wurtzite AlN doped with 33.3% In on the cation sites, (0001) thin film under 0% biaxial strain, one quasirandom Al$_{32}$In$_{16}$N$_{48}$ supercell, monodomain state by PBEsol (remark: not checked against measurements) -> C$_{11}$ 307 GPa, C$_{12}$ 124 GPa, C$_{13}$ 101 GPa, C$_{33}$ 314 GPa, C$_{44}$ 82 GPa
wurtzite GaN co-doped with Be (8.33% of cation sites) and Zr (8.33% of cation sites), fully relaxed, single Ga$_{40}$Be$_{4}$Zr$_{4}$N$_{48}$ SQS, single domain by r²SCAN+rVV10 (remark: not checked against measurements) -> C$_{11}$ 332 GPa, C$_{12}$ 134 GPa, C$_{13}$ 109 GPa, C$_{33}$ 345 GPa, C$_{44}$ 87 GPa
Hf$_{0.5}$Zr$_{0.5}$O$_{2}$ (polar orthorhombic Pca2₁) doped with Ba on 3.12% of the cation sublattice and charge-balanced by vacancies on 1.56% of O sites, (001) thin film under -3% epitaxial strain, equal biaxial, one Zr$_{16}$Hf$_{15}$BaO$_{63}$ SQS supercell, single-domain, Cartesian 1 along the longest lattice vector of the polar cell, 3 along +P with fluorite as the zero of polarization by r²SCAN+rVV10 (remark: not checked against measurements) -> C$_{11}$ 458 GPa, C$_{22}$ 364 GPa, C$_{33}$ 401 GPa, C$_{23}$ 148 GPa, C$_{13}$ 143 GPa, C$_{12}$ 206 GPa
wurtzite GaN doped with 8.33% Sc on the cation sites, fully relaxed, single Ga$_{44}$Sc$_{4}$N$_{48}$ SQS, single domain by r²SCAN+rVV10 (remark: not checked against measurements) -> C$_{11}$ 339 GPa, C$_{12}$ 139 GPa, C$_{13}$ 109 GPa, C$_{33}$ 353 GPa, C$_{44}$ 90 GPa
wurtzite Ga$_{0.75}$Sc$_{0.25}$N doped with 12.5% Gd on the cation sites, fully relaxed, single Ga$_{30}$Sc$_{12}$Gd$_{6}$N$_{48}$ SQS, single domain by PBEsol (remark: not checked against measurements) -> C$_{11}$ 242 GPa, C$_{12}$ 134 GPa, C$_{13}$ 116 GPa, C$_{33}$ 191 GPa, C$_{44}$ 69 GPa
wurtzite Al$_{0.75}$Sc$_{0.25}$N alloyed with Si at 2.08% of the metal sites and C at 2.08% of the non-metal sites, fully relaxed, single Al$_{35}$Sc$_{12}$SiCN$_{47}$ SQS, single domain by HSE06 (remark: not checked against measurements) -> C$_{11}$ 335 GPa, C$_{12}$ 150 GPa, C$_{13}$ 130 GPa, C$_{33}$ 243 GPa, C$_{44}$ 109 GPa
ZrO$_{2}$ (polar orthorhombic Pca2₁) doped with Gd on 6.25% of the cation sublattice and charge-balanced by vacancies on 1.56% of O sites, (111) thin film under -2% epitaxial strain, equal biaxial, one Zr$_{30}$Gd$_{2}$O$_{63}$ SQS supercell, single-domain, Cartesian 1 along the longest lattice vector of the polar cell, 3 along +P with fluorite as the zero of polarization by r²SCAN+rVV10 (remark: not checked against measurements; the polar phase is strongly distorted) -> C$_{11}$ 364 GPa, C$_{22}$ 433 GPa, C$_{33}$ 420 GPa, C$_{23}$ 148 GPa, C$_{13}$ 123 GPa, C$_{12}$ 145 GPa
polar o-HfO$_{2}$ co-doped with cation-site La (6.25%) and anion-site F (3.12%), zero stress, single Hf$_{30}$La$_{2}$O$_{62}$F$_{2}$ SQS, single domain, axis 1 ∥ long axis, axis 3 ∥ P (fluorite reference) by HSE06 (remark: not checked against measurements) -> C$_{11}$ 324 GPa, C$_{22}$ 395 GPa, C$_{33}$ 392 GPa, C$_{23}$ 133 GPa, C$_{13}$ 97 GPa, C$_{12}$ 131 GPa
Hf$_{0.5}$Zr$_{0.5}$O$_{2}$ (polar orthorhombic Pca2₁) doped with Eu on 18.8% of the cation sublattice and charge-balanced by vacancies on 4.69% of O sites, zero stress, single Hf$_{13}$Zr$_{13}$Eu$_{6}$O$_{61}$ SQS, single domain, axis 1 ∥ long axis, axis 3 ∥ P (fluorite reference) by HSE06 (remark: not checked against measurements; the polar phase is strongly distorted; a more distorted form of the stress-free polar phase is lower) -> C$_{11}$ 307 GPa, C$_{22}$ 365 GPa, C$_{33}$ 362 GPa, C$_{23}$ 128 GPa, C$_{13}$ 101 GPa, C$_{12}$ 124 GPa
polar orthorhombic (Pca21) ZrO2 with Ba on 3.12% of the cation sites and compensating vacancies on 1.56% of the O sites, (001) film at +2% biaxial strain, one quasi-random Zr31BaO63 cell, single domain, axis 1 the long one and 3 along the polarization as counted from fluorite by PBEsol (remark: not checked against measurements) -> C$_{11}$ 233 GPa, C$_{22}$ 316 GPa, C$_{33}$ 314 GPa, C$_{23}$ 98 GPa, C$_{13}$ 69 GPa, C$_{12}$ 68 GPa
AlN in the wurtzite structure with 4.17% of its cations and 4.17% of its nitrogen atoms removed to form compensating vacancies, monodomain state, Al$_{46}$N$_{46}$ cell at its equilibrium lattice parameters by r²SCAN+rVV10 -> C$_{11}$ 350 GPa, C$_{12}$ 131 GPa, C$_{13}$ 98 GPa, C$_{33}$ 306 GPa, C$_{44}$ 104 GPa
wurtzite GaN with Sc on 41.7% of the cation sites, (0001) film at +2% biaxial strain, one quasi-random Ga28Sc20N48 cell, single domain by r2SCAN (remark: not checked against measurements) -> C$_{11}$ 258 GPa, C$_{12}$ 128 GPa, C$_{13}$ 119 GPa, C$_{33}$ 157 GPa, C$_{44}$ 88 GPa
wurtzite AlN with La on 33.3% of the cation sites, (0001) film at +1% biaxial strain, one quasi-random Al32La16N48 cell, single domain by r2SCAN (remark: not checked against measurements) -> C$_{11}$ 189 GPa, C$_{12}$ 104 GPa, C$_{13}$ 98 GPa, C$_{33}$ 229 GPa, C$_{44}$ 47 GPa
ZrO$_{2}$ (polar orthorhombic Pca2₁) doped with In on 6.25% of the cation sublattice and charge-balanced by vacancies on 1.56% of O sites, (001) thin film under -2% epitaxial strain, equal biaxial, one Zr$_{30}$In$_{2}$O$_{63}$ SQS supercell, single-domain, Cartesian 1 along the longest lattice vector of the polar cell, 3 along +P with fluorite as the zero of polarization by r²SCAN+rVV10 (remark: not checked against measurements) -> C$_{11}$ 425 GPa, C$_{22}$ 387 GPa, C$_{33}$ 408 GPa, C$_{23}$ 150 GPa, C$_{13}$ 138 GPa, C$_{12}$ 195 GPa
wurtzite GaN:Sc with 25% cation substitution and Sc columns running along the c axis, monodomain state, Ga$_{36}$Sc$_{12}$N$_{48}$ cell at its equilibrium lattice parameters by PBEsol (remark: not checked against measurements) -> C$_{11}$ 287 GPa, C$_{12}$ 136 GPa, C$_{13}$ 113 GPa, C$_{33}$ 271 GPa, C$_{44}$ 76 GPa
wurtzite AlN co-doped with B (12.5% of cation sites) and La (12.5% of cation sites), fully relaxed, single Al$_{36}$B$_{6}$La$_{6}$N$_{48}$ SQS, single domain by HSE06 (remark: not checked against measurements) -> C$_{11}$ 235 GPa, C$_{12}$ 101 GPa, C$_{13}$ 109 GPa, C$_{33}$ 286 GPa, C$_{44}$ 80 GPa
wurtzite GaN with Zn on 25% of the cation sites and Ti on 25% of the cation sites, stress-free, one quasi-random Ga24Zn12Ti12N48 cell, single domain by PBEsol (remark: not checked against measurements) -> C$_{11}$ 279 GPa, C$_{12}$ 132 GPa, C$_{13}$ 117 GPa, C$_{33}$ 277 GPa, C$_{44}$ 68 GPa
Pca2_1 ZrO$_{2}$:Al with 6.25% Al on the cation sublattice and 1.56% compensating plus 1.56% uncompensated V_O on the O sublattice, zero stress, single Zr$_{30}$Al$_{2}$O$_{62}$ SQS, single domain, axis 1 ∥ long axis, axis 3 ∥ P (fluorite reference) by HSE06 (remark: not checked against measurements) -> C$_{11}$ 308 GPa, C$_{22}$ 385 GPa, C$_{33}$ 388 GPa, C$_{23}$ 129 GPa, C$_{13}$ 91 GPa, C$_{12}$ 120 GPa
polar orthorhombic (Pca21) ZrO2 with Ge on 6.25% of the cation sites, (001) film at -1% biaxial strain, one quasi-random Zr30Ge2O64 cell, single domain, axis 1 the long one and 3 along the polarization as counted from fluorite by PBEsol (remark: not checked against measurements) -> C$_{11}$ 351 GPa, C$_{22}$ 371 GPa, C$_{33}$ 384 GPa, C$_{23}$ 136 GPa, C$_{13}$ 113 GPa, C$_{12}$ 149 GPa
Hf$_{0.5}$Zr$_{0.5}$O$_{2}$ (polar orthorhombic Pca2₁) doped with Pb on 3.12% of the cation sublattice and charge-balanced by vacancies on 1.56% of O sites, zero stress, single Zr$_{16}$Hf$_{15}$PbO$_{63}$ SQS, single domain, axis 1 ∥ long axis, axis 3 ∥ P (fluorite reference) by LDA (remark: not checked against measurements) -> C$_{11}$ 394 GPa, C$_{22}$ 373 GPa, C$_{33}$ 366 GPa, C$_{23}$ 125 GPa, C$_{13}$ 123 GPa, C$_{12}$ 155 GPa
wurtzite Al$_{0.67}$Sc$_{0.33}$N co-doped with Zn (4.17% of cation sites) and Si (4.17% of cation sites), fully relaxed, single Al$_{28}$Sc$_{16}$Si$_{2}$Zn$_{2}$N$_{48}$ SQS, single domain by r²SCAN+rVV10 (remark: not checked against measurements) -> C$_{11}$ 306 GPa, C$_{12}$ 148 GPa, C$_{13}$ 134 GPa, C$_{33}$ 209 GPa, C$_{44}$ 97 GPa
wurtzite GaN doped with 8.33% Gd on the cation sites, fully relaxed, single Ga$_{44}$Gd$_{4}$N$_{48}$ SQS, single domain by PBEsol (remark: not checked against measurements) -> C$_{11}$ 302 GPa, C$_{12}$ 127 GPa, C$_{13}$ 103 GPa, C$_{33}$ 316 GPa, C$_{44}$ 80 GPa
wurtzite ZnO doped with 33.3% Mg on the cation sites, (0001) thin film under +1% biaxial strain, one quasirandom Zn$_{32}$Mg$_{16}$O$_{48}$ supercell, monodomain state by LDA (remark: not checked against measurements) -> C$_{11}$ 210 GPa, C$_{12}$ 124 GPa, C$_{13}$ 112 GPa, C$_{33}$ 182 GPa, C$_{44}$ 45 GPa
wurtzite Ga$_{0.75}$Sc$_{0.25}$N doped with O (12.5% of anion sites), charge-compensated by cation vacancies (4.17% of cation sites), fully relaxed, single Ga$_{34}$Sc$_{12}$N$_{42}$O$_{6}$ SQS, single domain by r2SCAN (remark: not checked against measurements) -> C$_{11}$ 271 GPa, C$_{12}$ 129 GPa, C$_{13}$ 103 GPa, C$_{33}$ 241 GPa, C$_{44}$ 76 GPa
wurtzite GaN alloyed with Mg at 4.17% of the metal sites and O at 4.17% of the non-metal sites, fully relaxed, single Ga$_{46}$Mg$_{2}$N$_{46}$O$_{2}$ SQS, single domain by r2SCAN (remark: not checked against measurements) -> C$_{11}$ 349 GPa, C$_{12}$ 130 GPa, C$_{13}$ 95 GPa, C$_{33}$ 380 GPa, C$_{44}$ 94 GPa
polar o-Hf$_{0.5}$Zr$_{0.5}$O$_{2}$ co-doped with cation-site Nb (12.5%) and anion-site N (6.25%), zero stress, single Hf$_{14}$Zr$_{14}$Nb$_{4}$O$_{60}$N$_{4}$ SQS, single domain, axis 1 ∥ long axis, axis 3 ∥ P (fluorite reference) by r2SCAN (remark: not checked against measurements) -> C$_{11}$ 357 GPa, C$_{22}$ 402 GPa, C$_{33}$ 402 GPa, C$_{23}$ 132 GPa, C$_{13}$ 102 GPa, C$_{12}$ 131 GPa
wurtzite Al$_{0.67}$Sc$_{0.33}$N doped with 8.33% In on the cation sites, fully relaxed, single Al$_{28}$Sc$_{16}$In$_{4}$N$_{48}$ SQS, single domain by r²SCAN+rVV10 (remark: not checked against measurements) -> C$_{11}$ 296 GPa, C$_{12}$ 147 GPa, C$_{13}$ 131 GPa, C$_{33}$ 211 GPa, C$_{44}$ 94 GPa
polar orthorhombic ZrO$_{2}$ (space group 29) with a cation-site Ce fraction of 6.25%, (001) thin film under +1% epitaxial strain, equal biaxial, one Zr$_{30}$Ce$_{2}$O$_{64}$ SQS supercell, single-domain, Cartesian 1 along the longest lattice vector of the polar cell, 3 along +P with fluorite as the zero of polarization by r2SCAN (remark: not checked against measurements) -> C$_{11}$ 281 GPa, C$_{22}$ 367 GPa, C$_{33}$ 358 GPa, C$_{23}$ 118 GPa, C$_{13}$ 83 GPa, C$_{12}$ 100 GPa
Pca2₁ ZrO$_{2}$ with Ga on 3.12% and Ta on 3.12% of the cation sites, zero stress, single Zr$_{30}$GaTaO$_{64}$ SQS, single domain, axis 1 ∥ long axis, axis 3 ∥ P (fluorite reference) by r²SCAN+rVV10 (remark: not checked against measurements) -> C$_{11}$ 350 GPa, C$_{22}$ 378 GPa, C$_{33}$ 376 GPa, C$_{23}$ 123 GPa, C$_{13}$ 101 GPa, C$_{12}$ 132 GPa
Hf$_{0.5}$Zr$_{0.5}$O$_{2}$ (polar orthorhombic Pca2₁) doped with La on 6.25% of the cation sublattice and charge-balanced by vacancies on 1.56% of O sites, (111) thin film under +1% epitaxial strain, equal biaxial, one Hf$_{15}$Zr$_{15}$La$_{2}$O$_{63}$ SQS supercell, single-domain, Cartesian 1 along the longest lattice vector of the polar cell, 3 along +P with fluorite as the zero of polarization by LDA (remark: not checked against measurements) -> C$_{11}$ 356 GPa, C$_{22}$ 365 GPa, C$_{33}$ 361 GPa, C$_{23}$ 125 GPa, C$_{13}$ 115 GPa, C$_{12}$ 141 GPa
wurtzite AlN with Zn on 16.7% of the cation sites and Hf on 16.7% of the cation sites, (0001) film at +2% biaxial strain, one quasi-random Al32Zn8Hf8N48 cell, single domain by r2SCAN (remark: not checked against measurements) -> C$_{11}$ 297 GPa, C$_{12}$ 122 GPa, C$_{13}$ 116 GPa, C$_{33}$ 220 GPa, C$_{44}$ 105 GPa
wurtzite GaN doped with 33.3% In on the cation sites, (0001) thin film under -2% biaxial strain, one quasirandom Ga$_{32}$In$_{16}$N$_{48}$ supercell, monodomain state by PBEsol (remark: not checked against measurements) -> C$_{11}$ 312 GPa, C$_{12}$ 144 GPa, C$_{13}$ 102 GPa, C$_{33}$ 351 GPa, C$_{44}$ 69 GPa